Computed values

SrCa3Te2S2 [Cmmm] by DFT-PBEsol => bulk modulus 46 GPa
SnGe₄Si [Imm2] by MACE-MPA-0 (machine-learned potential) => bulk modulus 67 GPa
LaAgZnAl₂ [Imm2] by PET-MAD-S 1.6 (machine-learned potential) => bulk modulus 78 GPa
SiSe₂ [I4̄2d] by PET-OMAD-S (machine-learned potential) => bulk modulus 21 GPa
RuCu₃Ni₂ [P3m1] by PET-OMat-S (machine-learned potential) => bulk modulus 182 GPa
YRuIn₅ [P4/mmm] by DFT-HSE06 => bulk modulus 80 GPa
WAs₂ [P6̄m2] by DFT-HSE06 => bulk modulus 128 GPa
MgSc₂O₄ [R3m] by PET-OMat-S (machine-learned potential) => bulk modulus 142 GPa
ordered ZnHf₀.₅Ti₀.₅O₃ [R3] by DFT-PBEsol => bulk modulus 198 GPa
MgLaAl2 [P4/mmm] by DFT-PBEsol => bulk modulus 57 GPa
TiPt2Ga [P63/mmc] by PET-MAD-S 1.6 (machine-learned potential) => bulk modulus 179 GPa
Ta₃Cu₂ [I4/mmm] by DFT-PBEsol => bulk modulus 197 GPa
NaGeAs [R3m] by SevenNet-l3i5+D3(BJ) (machine-learned potential) => bulk modulus 28 GPa
AgBO₂ [I4̄2d] by DFT-PBEsol => bulk modulus 208 GPa
Co₂PdPt₅ [I4/mmm] by PET-OMat-S (machine-learned potential) => bulk modulus 209 GPa
SrNi2Si [R-3m] by DFT-PBEsol => bulk modulus 85 GPa